At the DFT-r2SCAN level, IrNi2Si4 [R-3m] shows a D_calc of 7.426 g/cm³, a mean NN distance of 2.349 Å, an a-axis lattice constant of 3.631 Å, a lattice parameter c of 24.79 Å and an average Ir-site bond length (8 nearest neighbors) of 2.487 Å.

At the DFT-r2SCAN level, NpNi2Ge2 [P4/mmm] (+1.5% uniaxial strain parallel to [001]) shows a density of states N(E) averaged over approximately EF ± 0.4 eV of 1.094 states/eV per atom, a spin polarization around the Fermi energy of -6.35 %, a largest local spin magnetic moment μ_spin of 3.616 Bohr magnetons, an energy relative to the unstrained structure of 1.119 meV atom⁻¹ and a σ_uniaxial (tensile > 0) of 1.292 GPa.

At the optB88-vdW level, Nb8Re [I4/mmm] (under 16 GPa) shows a density of states N(E) averaged over approximately EF ± 0.2 eV of 1.005 states/eV per atom.

At the DFT-r2SCAN level, Zr5S4 [I4/m] (+0.75% (001) biaxial strain) shows an a-axis lattice constant of 10.28 Å, a lattice parameter c of 3.536 Å, a D_calc of 5.196 g/cm³, a mean NN distance of 2.652 Å, a min. Zr–1NN distance of 2.643 Å and a maximum first-shell bond length around zirconium of 3.030 Å.

At the DFT-HSE06 level, Pt2VMo2Se10 [P-3m1] (remark: doubtful: it includes the strain energy of another functional's geometry) shows a ΔEf of -0.45 eV atom⁻¹.

At the DFT-r2SCAN level, Mg8Ag6AlSn [I4/mmm] (remark: doubtful: the k-mesh, or the interpolation on it, may be too coarse) shows an a-axis lattice constant of 4.707 Å and a lattice parameter c of 27.18 Å.

At the rev-vdW-DF2 level, ReSn3S2Se6 [P3m1] shows a volume per atom of 24.1 Å^3/atom.

At the DFT-HSE06 level, SrVSbO6 [P-1] (P-1 configuration, 67% heteroatomic pairs) shows an onset of the high-absorption region (α ≥ 10/μm) of 3.940 eV, an optical reflectivity at a wavelength of 589 nm of 12.35 %, a real part of the complex refractive index at 589 nm of 2.083, an extinction coefficient k at 589 nm of 0.000, a real part of the complex refractive index at 193 nm of 2.045 and an extinction coefficient k at 193 nm of 0.743.

At the DFT-HSE06 level, ordered MgTe0.2Se0.8 [Immm] shows a computed smallest valence-to-conduction band gap at the same k-point of 1.647 eV and a hole conductivity effective mass (directional harmonic mean) of 0.425 m_e.

According to SevenNet-l3i5 (machine-learned potential), ordered Hf1.5Zr0.5C [Pm] (+1% uniaxial strain parallel to [010]) has an energy relative to the unstrained structure of 0.944 meV atom⁻¹ and a σ_uniaxial (tensile > 0) of 1.776 GPa.

At the rev-vdW-DF2 level, zinc gallium selenide [R3m] shows a density of states N(E) averaged over approximately EF ± 0.2 eV of 0.120 states/eV per atom.

According to SCAN+rVV10, zirconium dodecaboride [Fm-3m] has a density of states N(E) averaged over approximately EF ± 0.4 eV of 0.096 states/eV per atom.

At the PET-OMat-S+D3(BJ) (machine-learned potential) level, sulfur [P3_221] (+0.5% uniaxial strain parallel to [0001]) shows an energy relative to the unstrained structure of 0.218 meV atom⁻¹ and a σ_uniaxial (tensile > 0) of 0.617 GPa.

According to DFT-PBEsol, Fe4Pt3Ni [I4/mmm] has a D_calc of 14.06 g/cm³, a mean NN distance of 2.599 Å, an a-axis lattice constant of 3.732 Å, a lattice parameter c of 14.71 Å and an average Pt-site bond length (12 nearest neighbors) of 2.634 Å.

According to DFT-r2SCAN, BaAl2GeO6 [R-3] has a Voigt–Reuss–Hill shear modulus of 59.25 GPa, a VRH-averaged elastic modulus E of 153.2 GPa, a single-crystal elastic constant C11 of 308.6 GPa, a single-crystal elastic constant C12 of 81.89 GPa and a single-crystal elastic constant C13 of 34.76 GPa.

At the PET-MAD-S 1.6 (machine-learned potential) level, SnGe4Se2Te3 [R3m] (remark: doubtful: it relaxed to a cell whose proportions differ from the given one's by over 8%) shows a Voigt–Reuss–Hill shear modulus of 21.62 GPa, a VRH-averaged elastic modulus E of 51.98 GPa, a single-crystal elastic constant C11 of 76.91 GPa, a single-crystal elastic constant C12 of 18.02 GPa, a single-crystal elastic constant C13 of 20.11 GPa and a single-crystal elastic constant C33 of 26.45 GPa.